r²SCAN shifted to the HSE06 gap predicts that Mg2HgF6 (P-31m, No. 162) has an energy at which direct absorption first reaches 1 per micrometre of 5.76 eV, a computed absorption onset energy minus bandgap of 0.75 eV, an energy at which direct absorption first reaches 10 per micrometre of 6.40 eV, a linear absorption coefficient (direct transitions, 589 nm) of 0.00 per μm and an ideal solar cell efficiency η (thickness L = 0.5 μm, direct absorption) of 0.0 %.